Compound  Case  Functional  Remark  Result
BH2 adsorbed on Ru(0001) precovered with 2.5 acac per nm²  1.59 nm² cell, acac: acetylacetonate  rev-vdW-DF2  -  net Bader charge of the adsorbate -0.17 e; work function shift upon adsorption 0.03 eV; highest adsorbate normal-mode frequency (harmonic approximation) 2487 cm⁻¹
NH-precovered Mo(110) (7.1 NH per nm²) with adsorbed MoO₂Br₂  supercell area of 1.12 nm²  rev-vdW-DF2  the layer rearranges into a higher form than its reference, and a lower one may exist; the layer has a lower arrangement that the search missed; the search may have missed a lower arrangement of the layer  net Bader charge of the adsorbate -2.28 e; work function shift upon adsorption 0.94 eV; highest adsorbate normal-mode frequency (harmonic approximation) 488 cm⁻¹
CHC-precovered Rh(111) (3.0 CHC per nm²) with adsorbed CH  supercell area of 1.01 nm²  rev-vdW-DF2  -  net Bader charge of the adsorbate -0.28 e; work function shift upon adsorption -0.19 eV; highest adsorbate normal-mode frequency (harmonic approximation) 2962 cm⁻¹
CH3C(CH)(CH3)NH2 adsorbed on Ir(111)  -  rev-vdW-DF2  -  net Bader charge of the adsorbate -0.01 e; Δφ on adsorption at 1.03 nm² per adsorbate -1.31 eV; highest adsorbate normal-mode frequency (harmonic approximation) 3390 cm⁻¹